crystal	system	method	remark	segregation energy from the same sort of site in bulk CuAl2 (negative if bound) at the most stable site [eV]
Ta substituting for Al at the Σ5 (310)[001] symmetric tilt grain boundary in θ-CuAl2	1.1 solutes per nm² of boundary	RPBE	not checked against measurements; may include another fault beside the boundary	-0.30